DFT results

Formula & System & Method & Remark & Zinc 2p core-level binding energy minus its mean value in the film without defects [eV] \\
\hline
amorphous InGaZnO_x (In/Ga/Zn molar ratio 2/1/1) & Zn atom (neighbours O at 1.88, 2.05, 2.07 and 2.41 Å; H at 1.80 Å; nearest metal In at 2.83 Å; 1.8 Å from the defect) at an O vacancy holding one H (charge -1; as H on metal; the missing O was bonded to 1 Ga and 2 Zn; nearest metals Zn at 1.6 Å, Ga at 1.6 Å, Zn at 2.6 Å, Zn at 2.7 Å and Zn at 3.4 Å) & HSE06 ΔSCF on r2SCAN geometries & not checked against measurements; a learned potential made the glass; it may ionize in a larger cell; metals trap two of the electrons, and in HSE06 such forms are almost never as stable as charge +1; without the cell's charged background, about 0.2 eV higher per unit of positive charge & -0.17 \\